DFT results

1. Ca2Cd2AlAs (space group P-6): PET-OMat-S (machine-learned potential) energy of formation -0.50 eV per atom